Calculated properties

LDA predicts that an atomically thin sheet of NbSeTe in P63mc, no. 186 (3 layers) (remark: doubtful) has a work function of 5.31 eV. PET-OMAD-S (machine-learned potential) gives TaN (tantalum nitride) in P-62m, no. 189 a formation enthalpy of -1.33 eV per atom. When TaN (hexagonal) is measured, the formation enthalpy is -251 kJ/mol (298 K). PET-OMAD-S (machine-learned potential) predicts that a sulfur atom occupying a phosphorus lattice site in cementite-type PPd3 (1 in 8) has a substitution energy of 1.24 eV. LDA predicts that a neutral O vacancy in rutile GeO2 in P42/mnm (24-atom cell, O-rich) (remark: doubtful: it includes the strain energy of another functional's geometry) has an E_f of 5.18 eV. WC predicts that an yttrium atom occupying a calcium lattice site in infinite-layer CaCuO2 (1 in 8) (remark: doubtful: it includes the strain energy of another functional's geometry) has a substitution energy of -2.25 eV. HSE06 gives BaC2Cl2N2PbS2 in Pm, no. 6 (remark: doubtful: it includes the strain energy of another functional's geometry) a formation energy referenced to the P21/m phases of BaNCSCl and PbNCSCl of 9.853 meV/atom. PBE predicts that a (11-20) slab of Al2GaInN4 in P3m1, no. 156 (4.9 Å film) has a specific surface energy of 1.65 J/m^2. LDA gives Ag substituting for Ru in RuNiAl6 in P-6m2 (1 in 4) a cell parameter a of 4.215 Å, a c of 7.593 Å, an average nearest-neighbor distance at the 11-coordinate dopant site of 2.696 Å and a relative change in volume per atom of 1.405 %. PBEsol predicts that neutral lithium in an interstitial position in ordered NbAs0.5P0.5 in Cc, no. 9 (32-atom cell, from the pure elements) has an E_f of 0.88 eV. MACE-MPA-0 (machine-learned potential) gives a (11-20) slab of ordered Mg0.5Zn0.5O in P3m1, no. 156 (6.5 Å film) a specific surface energy of 1.13 J/m^2. MACE-MPA-0 (machine-learned potential) gives a neutral oxygen vacancy in C-type yttrium oxide (40-atom cell, O-rich) an E_f of 5.68 eV. HSE06 gives the (110) surface of SC16 GaAs in Pa-3 (7.3 Å film) (remark: doubtful: the cells may differ in a second way, such as a distortion that only some of them made, so their differences needn't come from the stated change) an electron affinity (EA) of 3.91 eV. In the lab, GaAs (F-43m) shows an electron affinity of 4.05 eV (single crystal, (110) face, cleaved surface). rVV10 gives a neutral Te vacancy (next to 3 As) in Ge2As2Te5 in P-3m1 (36-atom cell) a mean outward NN displacement Δr around the defect of -0.028 Å and a displacement d_max of the most displaced host atom of 0.301 Å. LDA predicts that a (10-10) slab of hexagonal zinc sulfide (9.7 Å film) has a specific surface energy of 0.60 J/m^2. LDA predicts that the (0001) surface of ScAu3 in P63/mmc (9.6 Å film) (remark: doubtful) has an electronic density of states near the Fermi level (within about 0.2 eV) of 0.677 states/eV per atom. PBEsol predicts that O substituting for N (next to 4 Si) in GeSi5N8 in R-3m (1 in 16) has a cell parameter a of 5.545 Å, a c of 13.66 Å, an average nearest-neighbor distance at the 4-coordinate dopant site of 1.979 Å and a relative change in volume per atom of 1.013 %.